DFT results

r²SCAN run on orthorhombic CuNiSr2 (space group Amm2, No. 38) finished: volume = 27.0 Å³ per atom
OFR2 run on orthorhombic GaPtSrZn2 (space group Imm2, No. 44) finished: density of states within about 0.2 eV of the Fermi level = 0.441 states/eV per atom
r2SCAN-L run on rhombohedral B2Cr (space group R-3m, No. 166) finished: energy of formation = -0.35 eV per atom [measured: B2Cr (P6/mmm): formation enthalpy = -130 kJ/mol, or -0.449 eV/atom (298 K)]
PET-OMAD-S (machine-learned potential) run on Ge3Sn (space group P-4m2) finished: energy of formation = 0.04 eV per atom
GGA-PBEsol run on tetragonal ordered NaAl0.5Ga0.5S2 (space group I-4, No. 82) (remark: without LO-TO splitting) finished: top optical phonon = 449 cm⁻¹
GGA-PBEsol run on orthorhombic OTi2Zr (space group Cmmm, No. 65) finished: volume = 14.4 Å³ per atom
GGA-PBEsol run on trigonal ordered Sr0.5Ca0.5AuZn (space group P-3m1, No. 164) finished: energy of formation = -0.56 eV per atom
r²SCAN run on D019 Mg3Y finished: density = 2.692 g/cm³, mean distance to the nearest neighbour = 3.202 Å, lattice constant a = 6.688 Å, lattice constant c = 5.154 Å, mean distance from the Y site to its 12 nearest neighbours = 3.300 Å